Calculated properties

## Ni₂RuSi₆(100) surface (space group I4/mmm), film thickness 3.9 Å
DFT-PBEsol results
remark: doubtful: it includes the strain energy of another functional's geometry
E_surf: 1.60 J/m²

## GaSbSeTe2 (space group Imm2)
DFT-PBE results
remark: doubtful: it includes the strain energy of another functional's geometry
formation energy per atom: -0.09 eV per atom

## ordered Mg₀.₂₅Zn₀.₇₅F₂ (space group Immm)
vdW-DF-cx results
electron effective mass: 0.47 m0

## AgS (space group C2/c), (010) surface, 8.5 Å film
DFT-PBEsol results
computed E_g: 0.00 eV

## AlGaF6 (space group P4/mmm)
PBE+D3(BJ) results
remark: doubtful: it includes the strain energy of another functional's geometry
excess enthalpy over a mechanical mixture of Pm3̄m AlF₃ and Pm3̄m GaF₃: 11.95 meV per atom

## LiSbSe₂(010) surface (space group P2₁/m), film thickness 17.2 Å
DFT-PBE results
ionisation energy: 4.84 eV

## AuNi(101̄0) surface (space group R3̄m), film thickness 5.7 Å
EAM (force field) results
E_surf: 1.33 J/m²

## AsCuSiZr (space group P4/nmm), point defect Ga_Si, with 25% gallium
DFT-PBEsol results
near-Fermi-level density of states (DOS, window half-width ≈ 0.4 eV): 0.213 states/eV per atom

## Al₄CuIr (space group R3̄m), neutral point defect Hᵢ, 24 atoms per supercell, pure elements as reference
DFT-PBEsol results
remark: doubtful: it includes the strain energy of another functional's geometry
ΔE_f: 0.23 eV

## La2ThIr3Cd3 (space group Amm2)
DFT (r2SCAN) results
mean atomic volume: 22.9 Å³/atom

## hcp Al(101̄0) surface (space group P6₃/mmc), film thickness 9.8 Å
DFT-PBE results
E_vac − E_F: 4.12 eV
observed: Al (Fm-3m): work function = 4.1 eV (metal in Al-SiO2-Si contact)

## HfSTe (space group P3m1), As substituting for Te, 1 in 9
PBE+D3(BJ) results
near-Fermi-level density of states (DOS, window half-width ≈ 0.4 eV): 0.198 states/eV per atom

## InGaS2 (space group Pmn21)
DFT (r2SCAN) results
electron effective mass: 0.50 m0

## TiB (space group Pnma), (001) surface, 4.5 Å film
DFT-PBEsol results
E_vac − E_F: 3.90 eV

## MoS₆Sn₂ (space group C2/m), free-standing 2D crystal, 1L
r²SCAN+rVV10 results
computed E_g: 0.00 eV

## MgMnSeTe (space group Pm), point defect Cu_Mn, substituted fraction x = 1/8
DFT-PBEsol results
cell length a: 6.851 Å
unit-cell edge length b: 3.964 Å
lattice constant c: 6.885 Å
⟨d_NN⟩ (dopant site, 6-fold coordination): 2.599 Å
relative change in volume per atom: 0.675 %